{"compound": "Y6RhIr5", "space_group": "Cmmm", "system": "193Ir Mössbauer spectrum", "method": "DFT (r2SCAN)", "mean isomer shift against Ir metal [mm/s]": 1.43}
{"compound": "Ir4TiLa2Ge3", "space_group": "#115", "system": "193Ir Mössbauer effect", "method": "DFT (r2SCAN)", "mean isomer shift against Ir metal [mm/s]": 0.41}
{"compound": "Ir5Zr4Y", "space_group": "#123", "system": "193Ir Mössbauer effect", "method": "DFT (r2SCAN)", "mean isomer shift against Ir metal [mm/s]": 1.45}
{"compound": "Hf4MnIr3", "space_group": "I4/mmm", "system": "193Ir Mössbauer spectrum", "method": "DFT (r2SCAN)", "mean isomer shift against Ir metal [mm/s]": 1.49}
{"compound": "Ir3MnSr2Ge4", "space_group": "#115", "system": "193Ir Mössbauer effect", "method": "DFT (r2SCAN)", "mean isomer shift against Ir metal [mm/s]": 0.51}
{"compound": "Y2Ir4CuP3", "space_group": "P-4m2", "system": "193Ir Mössbauer spectrum", "method": "DFT (r2SCAN)", "mean isomer shift against Ir metal [mm/s]": 0.02}
{"compound": "LaIr2P", "space_group": "Cmcm", "system": "193Ir Mössbauer spectrum", "method": "DFT (r2SCAN)", "mean isomer shift against Ir metal [mm/s]": 0.47}
{"compound": "Ir3W2Nb", "space_group": "#123", "system": "193Ir Mössbauer effect", "method": "DFT (r2SCAN)", "mean isomer shift against Ir metal [mm/s]": 0.88}